[r²SCAN] Al2Pt in Fm-3m, no. 225, O trapped at a vacancy of Al (remark: not checked against measurements; the lowest interstitial has a host atom off its site, which may take a high barrier to reach; in the undisturbed crystal it would dissolve less, bind to vacancies more strongly and perhaps move faster): log10 of the vacancy-to-host-atom ratio at which half of the oxygen is trapped at 100 °C = -3.7, log10 of the vacancy-to-host-atom ratio at which half of the oxygen is trapped at 400 °C = -1.9, log10 of the vacancy-to-host-atom ratio at which half of the oxygen is trapped at 800 °C = -1.1